Compound  Case  Theory  Remark  Result
bare Mo(110)  reaction OctPO3H2 → C8H18O3P* + H* (by O-H scission; OctPO3H2 = octylphosphonic acid), 1.54 nm² cell, gas at 10 Pa  transition-state theory on rev-vdW-DF2//r2SCAN+rVV10  this method missed its lab check on sticking probabilities; crowded by its periodic images  log10 of the net rate per site in s⁻¹, ignoring competing reactions (150 °C) 4.3; log10 of the net rate per site in s⁻¹, ignoring competing reactions (250 °C) 4.2; log10 of the net rate per site in s⁻¹, ignoring competing reactions (350 °C) 4.2; log10 of the net rate per site in s⁻¹, ignoring competing reactions (450 °C) 4.1
the reaction cyclo[CH(SiCl2)CHCHCHCH]* → cyclo[CH(SiCl)CHCHCHCH]* + Cl* on Si-terminated NiSi2(111)  -  r2SCAN+rVV10//rev-vdW-DF2  not checked against measurements  reaction energy (each species adsorbed separately) 0.18 eV